Simulation summary

Formula; System; Functional; Remark; Result
amorphous oxide with a metal composition of In:Ga:Zn = 4:2:3; nearest metal to an H on metal at interstitial H (charge -1); LAK ΔSCF on r2SCAN geometries; "not checked against measurements; a learned potential made the glass; some sites include a lasting rearrangement of the glass; most sites probably have a lower form"; "1σ of the In 3d CLS (N = 14 sites with In as that atom) 0.21 eV; 1σ of the Zn 2p CLS (N = 7 sites with Zn as that atom) 0.19 eV"
amorphous InZnO_x (In/Zn = 2/1); nearest metal to an H on metal at interstitial H (charge -1); HSE06 ΔSCF on r2SCAN geometries; "not checked against measurements; a learned potential made the glass; some sites aren't minima in HSE06; most sites probably have a lower form"; 1σ of the In 3d CLS (N = 4 sites with In as that atom) 0.21 eV